Computed values

Within PBEsol, P_C in Si4CGe3 (No. 121) (1-in-8 replacement) (remark: doubtful) is found to have a substitution energy of -0.63 eV.

Within PBEsol, Cd_Mo in MoTaN (No. 129) (1-in-8 replacement) is found to have a substitution energy of 2.92 eV.